First-principles data

Calculations on the yttrium tin telluride Y2SnTe4 (No. 8) (P = 1 GPa) with PET-OMat-S (machine-learned potential) yield a V/N of 34.4 Å³ per atom. With PET-OMat-S (machine-learned potential), we obtain for AuCuZn2 intermetallic (No. 59) (ε_biax = -1.6% in the (001) plane) (remark: without LO-TO splitting) a maximum zone-center phonon frequency (no LO-TO splitting) of 203 1/cm.